Computed values

- amorphous SiSbTeS (atomic ratio Si:Sb:Te:S = 6:11:65:18): r²SCAN with HSE06's shift (remark: a learned potential made the glass) n(1550 nm) 4.188